First-principles data

Zr3Na2Cl8 (R3m) by DFT (PBEsol) -> volume 23.1 Å³/atom
ZnMgO2 (R-3m) by PW91 -> volume 9.8 Å³/atom